{"formula": "La2AlSbTe6", "sg": "Cm", "xc": "r²SCAN+D3(BJ)", "mean Al-site bond distance (CN = 3) [Å]": 2.719}
{"formula": "monoclinic Al4AsB2N4P", "sg": "Cm", "xc": "r2SCAN", "mean Al-site bond distance (CN = 3) [Å]": 1.934}